First-principles data

formula & symmetry & case & functional & net magnetic moment [μB per atom] \\
\hline
titanium chromium iodide TiCrI$_{6}$ & #146 & two-dimensional (2D) nanosheet, 1-layer-thick film & PBE+D3(BJ) & 0.50 \\